Calculated properties

We ran LAK on r2SCAN geometries on an O atom (bonded to 3 In and 1 Zn; 2.49 Å from the defect) at an O vacancy (charge +2; the missing O was bonded to 3 In and 1 Ga; nearest metals In at 1.7 Å, Ga at 2.5 Å, In at 2.5 Å, In at 2.6 Å and Zn at 3.0 Å) in a-InGaZnO4 at a low density of 5.53 g/cm³ (remark: such values missed their lab check; a learned potential made the glass; includes a lasting rearrangement of the glass) and found that its ¹⁷O NMR quadrupolar coupling parameter C_Q is 3.06 MHz.